Relaxed structures from a DFT study of O on C's site at the C core of the Frank partial of vacancy type in SiC (P63mc)

They can include metastable forms and reference structures, such as a clean host or a free molecule. Learned potentials proposed many of the starting structures, and made any amorphous part.

The defect in the dipole's cell (C359OSi360), relaxed in r2SCAN:
720
Lattice="15.9459 -19.0004 0.0069 16.0182 19.0004 0.1043 0 0 12.3107" pbc="T T T"
C 14.2 -6.485 0.041
C 5.361 4.905 0.031
Si 21.26 -10.882 0.053
C 21.252 -8.995 0.056
Si 19.473 -8.433 0.05
Si 24.798 -8.046 0.067
C 19.485 -6.546 0.068
Si 15.986 -5.93 0.061
Si 21.24 -5.867 0.073
C 16.039 -4.059 0.093
C 21.26 -4.001 0.09
C 10.717 -3.723 0.067
Si 17.802 -3.439 0.102
Si 12.548 -3.328 0.092
C 17.883 -1.565 0.139
Si 10.953 -0.889 0.145
Si 16.142 -0.941 0.146
Si 21.367 -0.914 0.145
C 14.287 3.4 0.146
C 19.492 3.423 0.149
Si 21.248 3.994 0.143
Si 16.029 4.053 0.142
C 10.698 5.607 0.113
Si 7.106 5.749 0.082
C 16.006 5.925 0.119
C 21.273 5.855 0.105
Si 12.456 6.372 0.118
Si 17.768 6.572 0.112
C 7.124 7.655 0.072
C 12.469 8.248 0.097
C 17.766 8.464 0.09
Si 10.658 8.673 0.089
Si 15.989 9.075 0.09
C 10.663 10.555 0.068
C 12.7 -1.503 0.18
C 10.964 0.907 0.201
C 16.121 0.927 0.172
Si 14.383 1.541 0.185
Si 19.544 1.552 0.212
C 9.003 2.957 0.176
Si 10.724 3.759 0.157
C 21.279 0.916 0.297
Si 9.133 1.119 0.412
Si 6.251 0.224 1.279
C 25.258 0.462 1.345
C 7.995 -3.32 1.425
Si 4.441 -2.309 1.435
C 4.427 -0.363 1.395
Si 0.771 0.325 1.442
C 16.763 -16.75 1.486
C 18.606 -14.193 1.537
C 13.227 -14.036 1.505
Si 15.025 -13.486 1.52
C 15.038 -11.568 1.546
C 9.728 -11.096 1.519
Si 13.283 -10.821 1.537
C 7.945 -8.382 1.504
Si 11.515 -8.147 1.538
C 6.164 -5.67 1.483
Si 7.971 -5.22 1.47
C 2.616 -2.905 1.455
Si 24.235 -1.105 1.537
C 30.88 -0.307 1.547
Si 27.183 0.531 1.482
C 6.322 2.304 1.499
Si 2.64 2.884 1.495
Si 20.392 -13.499 1.572
C 20.395 -11.575 1.589
Si 18.602 -10.99 1.57
C 18.597 -9.092 1.583
C 13.267 -8.93 1.552
C 23.925 -8.752 1.606
Si 16.83 -8.455 1.576
Si 22.119 -8.307 1.599
C 16.849 -6.567 1.597
C 22.121 -6.439 1.609
C 11.526 -6.269 1.553
Si 18.615 -5.937 1.609
Si 13.344 -5.831 1.583
Si 23.869 -5.715 1.601
C 18.655 -4.064 1.634
C 13.408 -3.983 1.623
C 23.849 -3.894 1.597
Si 15.19 -3.42 1.637
Si 20.404 -3.405 1.636
Si 9.815 -3.009 1.589
Si 25.502 -2.98 1.592
C 29.107 -2.937 1.57
C 27.359 2.522 1.566
Si 29.18 3.027 1.582
Si 23.875 3.804 1.576
C 8.013 5.241 1.644
C 23.929 5.65 1.589
Si 25.75 6.007 1.603
Si 20.413 6.513 1.642
C 9.796 7.975 1.632
Si 7.979 8.37 1.615
C 15.122 8.418 1.634
C 20.416 8.395 1.622
Si 23.993 8.729 1.61
Si 13.328 8.937 1.632
Si 18.654 9.08 1.626
C 13.319 10.836 1.61
C 18.641 10.977 1.609
Si 11.51 11.292 1.605
Si 22.202 11.422 1.605
Si 16.856 11.632 1.606
C 11.496 13.207 1.591
C 16.838 13.553 1.587
Si 13.216 14.083 1.584
Si 18.635 14.173 1.582
Si 14.967 16.753 1.561
C 15.29 -1.554 1.683
C 20.5 -1.544 1.676
Si 13.557 -0.925 1.7
Si 18.742 -0.938 1.682
C 13.547 0.921 1.72
C 18.697 0.928 1.737
Si 11.798 1.492 1.745
Si 16.959 1.561 1.712
Si 8.022 3.338 1.668
C 11.676 3.31 1.692
C 16.893 3.437 1.683
C 22.09 3.363 1.686
Si 13.406 3.982 1.686
Si 18.64 4.057 1.683
C 13.369 5.833 1.659
C 18.638 5.933 1.655
Si 9.772 6.093 1.651
Si 15.123 6.533 1.655
C 9.938 -1.172 1.754
Si 22.17 1.517 1.874
C 8.756 -0.061 2.038
C 7.26 -0.54 2.636
Si 24.477 1.277 2.83
Si 7.178 -2.502 2.914
C 14.03 -16.691 3.013
Si 15.86 -16.096 3.028
Si 12.377 -13.295 3.048
Si 8.848 -7.845 3.043
C 8.836 -5.947 3.024
Si 5.313 -4.943 3.015
C 5.341 -3 2.983
C 1.695 -0.324 2.976
C 28.054 -0.271 3.045
Si 3.534 0.304 2.952
C 3.569 2.24 3.023
Si 5.39 2.916 3.05
C 15.904 -14.17 3.057
Si 17.703 -13.551 3.076
C 17.712 -11.633 3.102
C 12.38 -11.382 3.072
Si 15.939 -10.967 3.091
Si 21.259 -10.879 3.134
Si 10.634 -10.567 3.061
C 15.936 -9.073 3.108
C 21.253 -8.993 3.134
C 10.6 -8.677 3.07
Si 14.18 -8.366 3.097
Si 19.474 -8.433 3.127
Si 24.798 -8.047 3.146
C 14.203 -6.49 3.118
C 19.486 -6.546 3.145
C 24.802 -6.175 3.14
Si 15.988 -5.931 3.137
Si 10.665 -5.57 3.087
Si 26.523 -5.274 3.137
C 10.715 -3.704 3.129
Si 22.997 -3.319 3.134
C 26.495 -3.344 3.129
Si 28.157 -2.337 3.104
C 23.163 -1.422 3.107
Si 29.952 0.355 3.082
C 24.693 3.095 3.094
Si 26.539 3.327 3.114
C 5.371 4.88 3.1
C 26.596 5.249 3.138
Si 23.072 6.334 3.14
C 23.075 8.209 3.148
C 10.663 10.555 3.147
C 21.304 10.851 3.147
C 15.973 10.979 3.15
Si 14.173 11.548 3.146
Si 19.538 11.59 3.145
C 14.146 13.49 3.127
C 19.527 13.509 3.126
Si 15.927 14.186 3.123
C 15.897 16.115 3.104
Si 17.72 16.75 3.097
Si 21.24 -5.867 3.15
C 16.043 -4.061 3.168
C 21.261 -4.001 3.167
Si 17.805 -3.439 3.178
Si 12.556 -3.339 3.162
C 17.888 -1.565 3.215
C 12.696 -1.512 3.239
Si 16.148 -0.938 3.217
Si 21.368 -0.914 3.22
C 16.125 0.929 3.246
Si 14.385 1.547 3.25
C 8.983 2.862 3.221
C 14.292 3.406 3.227
C 19.491 3.423 3.226
Si 10.728 3.734 3.227
Si 21.247 3.994 3.22
Si 16.031 4.055 3.22
C 10.687 5.594 3.196
Si 7.105 5.754 3.168
C 16.008 5.927 3.197
C 21.273 5.855 3.183
Si 12.454 6.368 3.194
Si 17.769 6.572 3.191
C 7.121 7.658 3.159
C 12.467 8.246 3.175
C 17.767 8.464 3.17
Si 10.658 8.673 3.169
Si 21.32 8.962 3.158
Si 15.99 9.077 3.169
Si 10.978 -0.876 3.262
C 11.043 0.915 3.334
Si 19.544 1.552 3.286
C 21.279 0.916 3.372
Si 9.22 1.015 3.471
Si 6.353 0.239 4.325
C 4.487 -0.351 4.449
C 25.256 0.462 4.423
Si 7.974 -5.218 4.546
C 8.004 -3.309 4.496
C 2.627 -2.898 4.534
Si 4.457 -2.301 4.512
Si 0.777 0.325 4.521
C 16.771 -16.751 4.561
C 18.608 -14.196 4.612
C 13.226 -14.036 4.583
Si 15.024 -13.486 4.598
Si 20.397 -13.515 4.642
C 15.037 -11.568 4.624
C 9.727 -11.097 4.596
Si 18.604 -10.994 4.647
Si 13.283 -10.821 4.615
C 13.267 -8.93 4.629
C 7.945 -8.382 4.582
Si 11.515 -8.147 4.613
C 11.527 -6.266 4.624
C 6.168 -5.668 4.561
C 29.108 -2.937 4.649
Si 24.234 -1.105 4.615
C 30.883 -0.307 4.626
Si 27.181 0.531 4.56
C 6.34 2.29 4.582
C 27.358 2.522 4.644
Si 2.652 2.881 4.566
Si 14.969 16.754 4.64
C 20.397 -11.586 4.663
C 18.6 -9.095 4.66
C 23.926 -8.754 4.686
Si 16.832 -8.457 4.653
Si 22.12 -8.308 4.677
C 16.852 -6.569 4.673
C 22.122 -6.439 4.687
Si 18.616 -5.938 4.686
Si 13.348 -5.836 4.657
Si 23.869 -5.714 4.679
C 18.658 -4.065 4.71
C 13.414 -3.988 4.693
C 23.849 -3.893 4.675
Si 15.198 -3.423 4.709
Si 20.406 -3.406 4.713
Si 9.827 -3.014 4.67
Si 25.501 -2.98 4.67
Si 29.179 3.028 4.659
Si 8.032 3.297 4.734
Si 23.874 3.803 4.654
C 8.024 5.208 4.716
C 23.929 5.65 4.667
C 13.369 5.835 4.738
C 18.639 5.933 4.733
Si 25.75 6.006 4.68
Si 9.773 6.082 4.731
Si 15.124 6.534 4.733
Si 20.414 6.513 4.72
C 9.796 7.967 4.712
Si 7.98 8.367 4.697
C 15.122 8.419 4.713
C 20.416 8.395 4.701
Si 23.993 8.729 4.688
Si 13.327 8.935 4.71
Si 18.654 9.081 4.705
C 13.318 10.835 4.689
C 18.641 10.979 4.688
Si 11.51 11.291 4.684
Si 22.203 11.422 4.683
Si 16.858 11.634 4.685
C 11.496 13.207 4.67
C 16.841 13.556 4.666
Si 13.217 14.084 4.662
Si 18.639 14.177 4.661
C 15.298 -1.557 4.751
C 20.505 -1.545 4.752
C 9.965 -1.181 4.848
Si 13.571 -0.924 4.763
Si 18.749 -0.938 4.755
C 13.582 0.921 4.802
C 18.703 0.928 4.813
Si 11.846 1.5 4.842
Si 16.967 1.562 4.785
C 11.679 3.311 4.78
C 16.895 3.438 4.762
C 22.089 3.362 4.763
Si 13.41 3.986 4.763
Si 18.642 4.057 4.761
Si 22.168 1.517 4.951
C 8.786 -0.068 5.128
C 7.295 -0.544 5.71
Si 24.476 1.277 5.908
Si 7.194 -2.5 5.996
C 1.716 -0.321 6.049
Si 3.569 0.31 6.02
C 14.03 -16.691 6.089
Si 15.861 -16.095 6.101
C 15.904 -14.17 6.133
Si 12.376 -13.296 6.125
C 12.38 -11.383 6.149
Si 10.634 -10.568 6.137
C 10.6 -8.679 6.145
Si 8.849 -7.844 6.12
C 8.841 -5.942 6.101
Si 5.319 -4.937 6.094
C 5.354 -2.993 6.061
C 28.053 -0.271 6.122
C 3.577 2.242 6.097
Si 5.393 2.912 6.128
Si 17.703 -13.551 6.15
C 17.712 -11.633 6.177
Si 15.939 -10.968 6.168
Si 21.263 -10.887 6.209
C 15.937 -9.073 6.185
C 21.255 -8.999 6.21
Si 14.181 -8.367 6.175
Si 19.475 -8.436 6.205
Si 24.799 -8.047 6.223
C 14.205 -6.491 6.194
C 19.486 -6.548 6.223
C 24.802 -6.175 6.217
Si 15.991 -5.933 6.213
Si 21.241 -5.868 6.228
Si 10.674 -5.576 6.162
Si 26.523 -5.274 6.214
C 16.048 -4.063 6.242
C 21.26 -4.001 6.246
C 10.732 -3.712 6.198
Si 12.573 -3.347 6.234
Si 22.997 -3.319 6.212
C 26.495 -3.344 6.207
Si 28.157 -2.336 6.182
C 23.162 -1.422 6.186
Si 29.951 0.356 6.158
C 24.693 3.095 6.172
Si 26.538 3.327 6.192
C 5.374 4.872 6.175
C 26.596 5.249 6.216
Si 7.114 5.726 6.246
Si 23.072 6.334 6.218
C 7.126 7.639 6.236
C 23.075 8.209 6.225
C 17.767 8.465 6.248
Si 10.657 8.669 6.248
Si 21.321 8.964 6.236
Si 15.99 9.077 6.248
C 10.663 10.552 6.225
C 21.306 10.855 6.226
C 15.974 10.979 6.228
Si 14.174 11.548 6.224
Si 19.54 11.593 6.223
C 14.148 13.49 6.204
C 19.533 13.513 6.204
Si 15.93 14.188 6.201
C 15.903 16.118 6.182
Si 17.73 16.754 6.175
Si 17.81 -3.44 6.253
C 17.899 -1.567 6.287
C 12.732 -1.521 6.302
Si 11.026 -0.893 6.333
Si 16.165 -0.941 6.286
Si 21.367 -0.914 6.3
C 16.145 0.927 6.325
Si 14.418 1.549 6.32
C 8.99 2.843 6.306
C 14.293 3.405 6.308
C 19.492 3.422 6.304
Si 10.726 3.724 6.31
Si 21.248 3.994 6.298
Si 16.034 4.056 6.299
C 10.687 5.582 6.281
C 16.008 5.927 6.276
C 21.273 5.855 6.261
Si 12.453 6.364 6.273
Si 17.77 6.573 6.269
C 12.466 8.241 6.254
C 11.082 0.898 6.426
Si 19.543 1.551 6.365
C 21.278 0.916 6.451
Si 9.268 1.014 6.557
Si 6.361 0.253 7.419
C 4.505 -0.348 7.532
C 25.257 0.462 7.501
C 16.768 -16.749 7.633
C 6.176 -5.658 7.639
Si 7.984 -5.211 7.627
C 8.028 -3.296 7.577
C 2.635 -2.894 7.612
Si 4.471 -2.295 7.594
Si 0.779 0.327 7.591
Si 27.182 0.532 7.637
Si 2.645 2.885 7.636
C 18.606 -14.193 7.685
C 13.227 -14.036 7.66
Si 15.025 -13.486 7.675
Si 20.393 -13.505 7.713
C 15.039 -11.569 7.701
C 20.394 -11.58 7.736
C 9.728 -11.096 7.674
Si 18.602 -10.992 7.722
Si 13.284 -10.823 7.693
C 18.598 -9.094 7.738
C 13.269 -8.933 7.707
Si 16.83 -8.456 7.731
C 7.947 -8.38 7.659
Si 11.519 -8.154 7.687
C 11.534 -6.28 7.695
Si 13.35 -5.837 7.735
Si 9.861 -3.033 7.747
Si 25.501 -2.98 7.748
C 29.109 -2.936 7.725
Si 24.234 -1.105 7.693
C 30.884 -0.305 7.699
C 6.331 2.292 7.672
C 27.359 2.522 7.721
Si 29.18 3.028 7.736
Si 23.874 3.803 7.732
C 23.929 5.65 7.745
C 11.497 13.207 7.747
C 16.845 13.558 7.744
Si 13.217 14.085 7.739
Si 18.644 14.182 7.739
Si 14.97 16.755 7.716
C 23.927 -8.755 7.761
Si 22.12 -8.309 7.754
C 16.849 -6.567 7.753
C 22.122 -6.441 7.765
Si 18.615 -5.938 7.765
Si 23.869 -5.715 7.757
C 18.655 -4.065 7.79
C 13.423 -3.988 7.769
C 23.848 -3.894 7.752
Si 15.206 -3.426 7.785
Si 20.405 -3.406 7.793
C 15.331 -1.562 7.819
C 20.502 -1.545 7.832
Si 13.617 -0.934 7.821
Si 18.745 -0.94 7.837
Si 8.034 3.253 7.836
C 16.897 3.436 7.841
C 22.09 3.362 7.841
Si 13.413 3.98 7.85
Si 18.643 4.057 7.839
C 8.029 5.179 7.803
C 13.364 5.826 7.817
C 18.639 5.932 7.811
Si 25.75 6.007 7.759
Si 9.767 6.073 7.811
Si 15.122 6.53 7.811
Si 20.414 6.513 7.798
C 9.795 7.961 7.79
Si 7.98 8.365 7.771
C 15.119 8.416 7.79
C 20.417 8.396 7.779
Si 23.994 8.73 7.766
Si 13.325 8.932 7.788
Si 18.655 9.082 7.782
C 13.318 10.832 7.767
C 18.643 10.981 7.766
Si 11.51 11.291 7.76
Si 22.207 11.428 7.762
Si 16.859 11.635 7.763
C 10.046 -1.192 7.909
C 13.617 0.915 7.875
C 18.703 0.926 7.895
Si 11.918 1.498 7.875
Si 16.969 1.559 7.87
C 11.671 3.277 7.879
Si 22.168 1.516 8.03
C 8.906 -0.122 8.165
C 7.382 -0.551 8.747
Si 24.477 1.277 8.986
C 5.372 -2.974 9.142
Si 7.225 -2.491 9.095
C 1.704 -0.318 9.118
Si 3.548 0.322 9.092
C 14.031 -16.691 9.166
Si 15.862 -16.095 9.179
C 15.906 -14.17 9.21
Si 17.704 -13.551 9.228
Si 12.377 -13.295 9.203
C 12.381 -11.382 9.227
Si 15.939 -10.967 9.246
Si 10.635 -10.566 9.216
C 10.602 -8.676 9.224
Si 8.849 -7.843 9.199
C 8.841 -5.945 9.18
Si 10.679 -5.594 9.231
Si 5.327 -4.926 9.175
C 28.054 -0.271 9.199
Si 29.953 0.356 9.234
C 3.556 2.252 9.167
Si 5.352 2.952 9.207
C 24.694 3.095 9.25
C 5.365 4.898 9.243
C 17.713 -11.633 9.255
Si 21.26 -10.885 9.284
C 15.936 -9.072 9.263
C 21.253 -8.997 9.288
Si 14.179 -8.366 9.254
Si 19.474 -8.434 9.283
Si 24.799 -8.047 9.3
C 14.201 -6.487 9.276
C 19.485 -6.547 9.301
C 24.802 -6.175 9.295
Si 15.987 -5.931 9.295
Si 21.24 -5.868 9.306
Si 26.523 -5.274 9.291
C 16.042 -4.06 9.327
C 21.259 -4.001 9.324
C 10.747 -3.756 9.25
Si 17.806 -3.44 9.335
Si 12.572 -3.335 9.305
Si 22.997 -3.319 9.29
C 26.495 -3.344 9.284
Si 28.157 -2.336 9.258
C 12.775 -1.5 9.338
C 23.162 -1.422 9.264
Si 26.539 3.327 9.269
C 26.597 5.249 9.294
Si 7.108 5.74 9.314
C 21.274 5.855 9.338
Si 23.073 6.335 9.295
Si 17.769 6.572 9.346
C 7.123 7.648 9.305
C 12.462 8.235 9.331
C 23.075 8.21 9.303
C 17.766 8.464 9.324
Si 10.656 8.671 9.323
Si 21.322 8.965 9.313
Si 15.989 9.076 9.324
C 10.663 10.553 9.301
C 21.308 10.857 9.303
C 15.974 10.979 9.305
Si 14.174 11.548 9.3
Si 19.543 11.596 9.301
C 14.148 13.49 9.281
C 19.538 13.52 9.282
Si 15.93 14.189 9.278
C 15.902 16.118 9.258
Si 17.728 16.757 9.251
C 17.89 -1.567 9.373
Si 11.065 -0.913 9.403
Si 16.152 -0.944 9.377
Si 21.367 -0.914 9.378
O 11.292 0.868 9.419
C 16.138 0.924 9.412
Si 14.411 1.542 9.419
Si 19.544 1.551 9.446
C 8.968 2.692 9.425
C 14.299 3.398 9.386
C 19.492 3.422 9.383
Si 10.685 3.685 9.396
Si 21.248 3.994 9.376
Si 16.038 4.053 9.378
C 10.668 5.557 9.354
C 16.008 5.925 9.353
Si 12.444 6.352 9.352
C 21.279 0.916 9.53
Si 8.748 0.754 9.766
C 4.451 -0.319 10.602
C 25.257 0.462 10.578
C 16.767 -16.75 10.714
C 13.227 -14.036 10.738
C 7.947 -8.382 10.737
C 6.178 -5.657 10.717
Si 7.988 -5.2 10.706
C 8.047 -3.285 10.662
C 2.631 -2.89 10.687
Si 4.466 -2.278 10.669
Si 0.775 0.326 10.669
Si 6.283 0.42 10.663
Si 27.182 0.531 10.714
Si 2.644 2.885 10.722
C 18.607 -14.193 10.767
Si 15.026 -13.486 10.753
Si 20.393 -13.504 10.797
C 15.039 -11.568 10.779
C 20.395 -11.579 10.816
C 9.728 -11.096 10.752
Si 18.602 -10.991 10.801
Si 13.284 -10.821 10.771
C 18.598 -9.093 10.816
C 13.267 -8.93 10.786
C 23.925 -8.753 10.838
Si 16.83 -8.455 10.809
Si 22.119 -8.308 10.832
Si 11.517 -8.147 10.771
C 16.849 -6.567 10.831
C 22.121 -6.44 10.842
C 11.526 -6.269 10.785
Si 18.614 -5.938 10.843
Si 13.342 -5.827 10.816
Si 23.869 -5.715 10.834
C 23.849 -3.894 10.83
Si 9.911 -3.021 10.79
Si 25.501 -2.98 10.825
C 29.108 -2.936 10.802
Si 24.234 -1.105 10.77
C 30.882 -0.306 10.777
C 6.23 2.398 10.764
C 27.36 2.522 10.799
Si 29.18 3.028 10.814
Si 23.875 3.804 10.809
C 23.929 5.65 10.822
Si 25.751 6.007 10.836
Si 7.979 8.369 10.844
Si 23.993 8.729 10.843
C 13.318 10.834 10.841
C 18.642 10.98 10.841
Si 11.51 11.291 10.837
Si 22.208 11.43 10.839
Si 16.859 11.635 10.839
C 11.496 13.207 10.824
C 16.843 13.558 10.82
Si 13.217 14.084 10.816
Si 18.643 14.183 10.816
Si 14.969 16.754 10.793
C 18.655 -4.065 10.869
C 13.404 -3.974 10.854
Si 15.191 -3.421 10.87
Si 20.404 -3.406 10.871
C 15.293 -1.556 10.914
C 20.501 -1.545 10.911
C 10.261 -1.295 10.871
Si 13.557 -0.944 10.935
Si 18.743 -0.939 10.918
Si 8.014 3.294 10.914
C 11.661 3.272 10.913
C 16.897 3.436 10.919
C 22.09 3.362 10.919
Si 13.406 3.973 10.913
Si 18.643 4.057 10.917
C 8.021 5.21 10.861
C 13.362 5.823 10.892
C 18.639 5.932 10.888
Si 9.765 6.085 10.883
Si 15.12 6.528 10.887
Si 20.414 6.513 10.875
C 9.795 7.97 10.862
C 15.119 8.415 10.866
C 20.416 8.396 10.855
Si 13.326 8.934 10.864
Si 18.654 9.081 10.858
C 13.552 0.908 10.953
C 18.702 0.927 10.975
Si 11.835 1.486 11.019
Si 16.966 1.559 10.952
Si 22.169 1.517 11.108
C 8.163 0.397 11.426
C 7.094 -0.544 11.984
Si 24.477 1.277 12.064
C 14.031 -16.691 12.245
Si 5.312 -4.937 12.248
C 5.341 -3.001 12.216
Si 7.184 -2.498 12.161
C 1.693 -0.322 12.204
Si 3.528 0.317 12.183
Si 15.861 -16.096 12.259
C 15.905 -14.17 12.289
Si 17.704 -13.551 12.309
Si 12.377 -13.295 12.281
C 17.713 -11.632 12.334
C 12.381 -11.382 12.305
Si 15.939 -10.967 12.324
Si 10.635 -10.566 12.294
C 15.935 -9.072 12.341
C 10.6 -8.676 12.303
Si 14.178 -8.364 12.331
Si 8.848 -7.843 12.276
C 8.835 -5.947 12.259
Si 10.665 -5.573 12.328
Si 28.157 -2.337 12.336
C 23.162 -1.422 12.341
C 28.054 -0.271 12.277
Si 29.952 0.355 12.313
C 3.549 2.248 12.266
Si 5.345 2.958 12.305
C 24.694 3.095 12.327
Si 26.539 3.327 12.347
C 15.898 16.116 12.335
Si 17.721 16.752 12.327
C 24.802 -6.175 12.372
Si 26.523 -5.274 12.369
Si 22.997 -3.319 12.368
C 26.495 -3.344 12.362
C 26.597 5.249 12.371
Si 23.072 6.335 12.373
C 23.075 8.209 12.38
Si 21.321 8.964 12.389
C 21.305 10.854 12.378
C 15.973 10.978 12.381
Si 14.173 11.548 12.377
Si 19.538 11.591 12.377
C 14.146 13.489 12.358
C 19.527 13.509 12.358
Si 15.927 14.187 12.355
